Calculated properties

compound & case & theory & remark & result \\
\hline
clean Si(001)-(2×1) surface & band of the antisymmetric Si-C stretch of C bonded to four Si (mixed with the motion of the slab's own bonds; twist of SiH2 bonded to C and Si; one mode per cell) at the reacting site after the step Si2H6(g) → Si2H5* + H* (at the two atoms of one dimer (bare Si and bare C)), cell area 2.4 nm² & rev-vdW-DF2 & the product may have lower forms & mean length of the stretching bonds 1.956 Å \\
amorphous SiO2 with 4.1 OH per nm² & band of the antisymmetric C-H stretch of CH3 bonded to Si (4 modes per cell) at the reacting site after the step O-H* + SiMe3Cl → O-SiMe2Cl* + CH4, 1.5 nm² cell & r2SCAN+rVV10 & one small patch, and a learned potential made the glass; the product may have lower forms & mean length of the stretching bonds 1.093 Å; Cartesian force constant between the bond's two atoms (along the bond) 30.4 eV/Å² \\